crystal  symmetry  case  functional  remark  ⁸⁹Y Fermi contact coupling a_iso [MHz]  ⁸⁹Y dipolar hyperfine coupling constant T (A∥ = A_iso + 2T) [MHz]
cubic Y2O3  -  hafnium–aluminum defect pair (Hf_Y–Al_Y), charge 0, spin 1/2, on the Y site with 6 O at a mean 2.28 Å and the Y site with 6 O at a mean 2.28 Å, about C1 symmetry, nucleus: Y with 6 O at 2.30 to 2.36 Å, 3.77 Å from the atom with the most spin  DD-PBE0 on HSE06 geometries  hardly checked against measurements for such a metal; the orbital term is left out, and may be large; the isotropic part lacks core polarization  -34.4  -3.40
monoclinic ZrO2  P21/c  Nb on Zr's site next to Y on Zr's site, charge +1, spin 1/2, about C1 symmetry, nucleus: Y with 7 O at 2.18 to 2.36 Å, part of the defect, 2.36 Å from the atom with the most spin  PBEsol on HSE06 geometries  the isotropic part lacks core polarization  2.58  0.05
sapphire (Al2O3)  -  yttrium–calcium defect pair (Y_Al–Ca_Al), charge 0, spin 1/2, about C1 symmetry, nucleus: Y with 8 O at 2.07 to 3.00 Å, part of the defect, 4.13 Å from the atom with the most spin  DD-PBE0 on HSE06 geometries  the isotropic part lacks core polarization  -11.9  -3.68
baddeleyite-type HfO2  -  yttrium–indium defect pair (Y_Hf–In_Hf), charge -1, spin 1/2, about C1 symmetry, nucleus: Y with 7 O at 2.17 to 2.34 Å, part of the defect, 4.3 Å from the atom with the most spin  HSE  this charge is never the stable one; the isotropic part lacks core polarization  -1.50  -0.52